Within ωB97M-V/SMD//B3LYP-D4, Hf-N scission by HCl at an oxidized Hf nitride surface (aqueous, cluster model Hf(OH)3-NH2) (3 more waters included explicitly, 1 mol dm⁻³ etchant with its components already associated, metal first takes up the new ligand) (remark: this method missed its lab check; includes the metal's uptake of water; the metal may hold too few waters) is found to have an Eel(reactant complex) − Eel(separated reactants) of -226.9 kJ/mol, a ΔE_elec of TS1 (Hf-Cl formation) vs. separated reactants of -198.5 kJ/mol, an electronic energy of the intermediate (bond intact, new non-water ligand on the metal) relative to separated reactants of -229.2 kJ/mol, an E_elec(TS2, Hf–N breaking and H transfer) − E_elec(separated reactants) of -159.5 kJ/mol and a product complex (PC) electronic energy relative to infinitely separated reactants of -227.7 kJ/mol.
oxidation by aqueous HO2⁻ of the Si–H bond in silicon modeled as a Si(SiH3)3–H cluster (+1 explicit H2O, [etchant] = 1 M, multi-step oxidation mechanism) was studied in ωB97M-V/SMD//B3LYP-D4 (remark: this method missed its lab check; with so few waters the separated reactants lie too high, so the etchant seems too reactive), where its Eel(reactant complex) − Eel(separated reactants) equals -26.5 kJ/mol, its ΔE_elec of TS1 (Si-O formation) vs. separated reactants equals -28.2 kJ/mol, its electronic energy change on forming the intermediate adduct from the isolated reactants equals -41.4 kJ/mol and its product complex (PC) electronic energy relative to infinitely separated reactants equals -460.6 kJ/mol.
Si–N bond cleavage by aqueous HF2⁻ in the silicon nitride cluster model Si(NH2)2(OH)-NHSiH3 (4 additional explicit water molecules, 1 M etchant, associative mechanism) was studied in ωB97M-V/SMD//B3LYP-D4 (remark: this method missed its lab check), where its Eel(reactant complex) − Eel(separated reactants) equals -57.4 kJ/mol, its ΔE_elec of TS1 (Si-F formation) vs. separated reactants equals -39.4 kJ/mol, its Eel(INT1, adduct) − Eel(separated reactants) equals -112.8 kJ/mol, its relative electronic energy of TS2 (H transfer, separated reactants as zero) equals -40.2 kJ/mol, its relative electronic energy of the second intermediate (adduct, separated reactants set to zero) equals -42.4 kJ/mol and its electronic energy of the third saddle point (H transfer) relative to the separated-reactant limit equals -41.8 kJ/mol.
Within ωB97M-V/SMD//B3LYP-D4, the aqueous cleavage of the Si-C bond of Si(OH)2F-CH3 (a cluster model of a low-k organosilicate) by water (helped by ethylenediamine) (3 further explicit waters, etchant at 1 mol/L, associative path) (remark: this method missed its lab check) is found to have an Eel(reactant complex) − Eel(separated reactants) of -60.2 kJ/mol, a TS1 electronic energy relative to infinitely separated reactants (Si-O bond forming, 2 H transfers) of -15.0 kJ/mol, an electronic energy change on forming the intermediate adduct from the isolated reactants of -44.4 kJ/mol, a relative electronic energy of TS2 (Si–C scission with 2 H transfers, separated reactants = 0) of 74.0 kJ/mol and a product complex (PC) electronic energy relative to infinitely separated reactants of -143.3 kJ/mol.
Within ωB97M-V/SMD//B3LYP-D4, HF-mediated Zr–O bond scission in the ZrO2 model cluster Zr(OH)3-OZr(OH)3 in water (2 additional explicit H₂O, etchant at 1 mol L⁻¹, path starting with binding of the new group at the metal center) (remark: this method missed its lab check; includes the metal's uptake of water; the metal may hold too few waters; forms with a further bridge, which can be much lower, were left out) is found to have an Eel(reactant complex) − Eel(separated reactants) of -111.6 kJ/mol, a ΔE_elec of TS1 (Zr-F formation) vs. separated reactants of -96.9 kJ/mol, an electronic energy change from the separated reactants to the first intermediate (metal bearing a new group other than water, bond still intact) of -173.7 kJ/mol, a relative electronic energy of TS2 (H transfer, separated reactants as zero) of -110.0 kJ/mol, an electronic energy of the second intermediate (bond intact, new non-water ligand on the metal) relative to separated reactants of -176.0 kJ/mol and a relative electronic energy of TS3 (Zr-O scission, separated reactants set to zero) of -125.2 kJ/mol.
Within ωB97M-V/SMD//B3LYP-D4, the aqueous cleavage of the Si-N bond of SiF3-NHSiH3 (a cluster model of silicon nitride) by H3PO4 with H3O⁺ (3 further explicit waters, etchant at 1 mol/L, its parts already together, associative path) (remark: this method missed its lab check) is found to have an Eel(reactant complex) − Eel(separated reactants) of -40.1 kJ/mol, a ΔE_elec of TS1 (Si-O formation) vs. separated reactants of -40.6 kJ/mol and a relative electronic energy of TS2 (H transfer, separated reactants as zero) of -36.6 kJ/mol.
the aqueous cleavage of the Si-O bond of Si(OH)3-OAs(OH)2 (a cluster model of arsenic-doped oxide) by H2F3⁻ (3 further explicit waters, etchant at 1 mol/L, associative path) was studied in ωB97M-V/SMD//B3LYP-D4 (remark: this method missed its lab check), where its Eel(reactant complex) − Eel(separated reactants) equals -65.6 kJ/mol, its relative electronic energy of TS1 (Si–F formation and H transfer, separated reactants set to zero) equals -20.3 kJ/mol, its Eel(INT1, adduct) − Eel(separated reactants) equals -59.4 kJ/mol, its relative electronic energy of TS2 (H transfer, separated reactants as zero) equals -43.4 kJ/mol, its relative electronic energy of the second intermediate (adduct, separated reactants set to zero) equals -61.9 kJ/mol and its electronic energy of transition state 3, where the silicon–oxygen bond breaks and hydrogen is transferred, relative to infinitely separated reactants equals -54.1 kJ/mol.
the aqueous cleavage of the Si-C bond of SiF3-CH2Si(OH)3 (a cluster model of SiC or SiCO) by acid hydrolysis with H3O⁺ (3 further explicit waters, etchant at 1 mol/L, associative path) was studied in ωB97M-V/SMD//B3LYP-D4 (remark: this method missed its lab check; probably too high, as the hydronium must stay beside the bond), where its Eel(reactant complex) − Eel(separated reactants) equals -40.2 kJ/mol, its relative electronic energy of TS1 (Si–O formation and H transfer, separated reactants set to zero) equals 26.7 kJ/mol, its electronic energy change on forming the intermediate adduct from the isolated reactants equals -13.6 kJ/mol, its E_elec(TS2, Si–C breaking and H transfer) − E_elec(separated reactants) equals 114.2 kJ/mol and its product complex (PC) electronic energy relative to infinitely separated reactants equals -106.4 kJ/mol.
the cleavage of the Si–C bond in Si(OH)F2-CH2SiH3 (model cluster for SiC or SiCO) by aqueous NH2O⁻ (3 additional explicit water molecules, 1 M etchant, associative mechanism) was studied in ωB97M-V/SMD//B3LYP-D4 (remark: this method missed its lab check), where its Eel(reactant complex) − Eel(separated reactants) equals -98.3 kJ/mol, its electronic energy of the first transition state relative to the separated reactants (2 Si-O bonds form and H transfer) equals -11.9 kJ/mol, its electronic energy change on forming the intermediate adduct from the isolated reactants equals -73.0 kJ/mol, its E_elec(TS2, Si–C breaking and H transfer) − E_elec(separated reactants) equals 9.9 kJ/mol and its product complex (PC) electronic energy relative to infinitely separated reactants equals -190.4 kJ/mol.
Within ωB97M-V/SMD//B3LYP-D4, Si-Cl hydrolysis of Si(SiH3)3-Cl by H2O (halogen-etched Si cluster model, aqueous) (4 additional explicit water molecules, pure water, associative mechanism) (remark: this method missed its lab check) is found to have an Eel(reactant complex) − Eel(separated reactants) of -31.8 kJ/mol, a ΔE_elec of TS1 (Si-O formation) vs. separated reactants of -30.4 kJ/mol, an electronic energy change on forming the intermediate adduct from the isolated reactants of -40.2 kJ/mol, an E_elec(TS2, Si–Cl breaking and H transfer) − E_elec(separated reactants) of -32.5 kJ/mol and a product complex (PC) electronic energy relative to infinitely separated reactants of -51.3 kJ/mol.
the aqueous cleavage of the Si-H bond of SiH(OH)2-H by HF2⁻ (3 further explicit waters, etchant at 1 mol/L, associative path) was studied in ωB97M-V/SMD//B3LYP-D4 (remark: this method missed its lab check), where its Eel(reactant complex) − Eel(separated reactants) equals -50.5 kJ/mol, its ΔE_elec of TS1 (Si-F formation) vs. separated reactants equals -21.3 kJ/mol, its electronic energy change on forming the intermediate adduct from the isolated reactants equals -40.0 kJ/mol, its E_elec of the Si–H cleavage/H-transfer transition state TS2 relative to the sum of the isolated reactant energies equals -1.0 kJ/mol and its product complex (PC) electronic energy relative to infinitely separated reactants equals -126.3 kJ/mol.
Within ωB97M-V/SMD//B3LYP-D4, the aqueous cleavage of the Si-Sb bond of SiH2(OH)-SbH2 (a cluster model of antimony-doped silicon) by acid hydrolysis with H3O⁺ (3 further explicit waters, etchant at 1 mol/L, associative path) (remark: this method missed its lab check; probably too high, as the hydronium must stay beside the bond) is found to have an Eel(reactant complex) − Eel(separated reactants) of -33.2 kJ/mol, an electronic energy of the first transition state relative to the separated reactants (2 H transfers) of 57.1 kJ/mol, an electronic energy of the first intermediate relative to the separated reactants (with the bond whole) of 26.5 kJ/mol, a relative electronic energy of the second intermediate (adduct, separated reactants set to zero) of 29.8 kJ/mol, an electronic energy of transition state 3, where the silicon–antimony bond breaks and hydrogen is transferred, relative to infinitely separated reactants of 35.3 kJ/mol and a product complex (PC) electronic energy relative to infinitely separated reactants of -91.2 kJ/mol.